optB88-vdW gives the (010) surface of Cd4HgSeTe4 [Imm2] (11.4 Å film) (remark: doubtful: it includes the strain energy of another functional's geometry) a surface energy of 0.37 J m-2.
r2SCAN+D3(BJ) predicts that the (100) surface of CuNb2O6 [P-1] (7.3 Å film) (remark: not the ground state) has an ionization potential (IP) of 6.43 eV.
BEEF-vdW predicts that Ba3LaO4 [C2/m] has a calculated band gap of 0.00 eV.
PBEsol+DMFT predicts that Ni substituting for Cu (4-fold site) in SrCu7O12 [Im-3] (1 in 14) has a maximum long-time d-shell magnetic moment in the paramagnetic phase of 1.161 μ_B and a largest equal-time local magnetic moment of any d shell of 1.536 μ_B.